First-principles data

Crystal & Symmetry & Method & Result \\
\hline
VPd3Au2 & Cmmm & r2SCAN & electronic density of states N(EF) with SO coupling 0.54 per eV per atom \\
RbMg2Cd2As3 & R-3m & r2SCAN+rVV10 & electron effective mass m* 0.09 m_e \\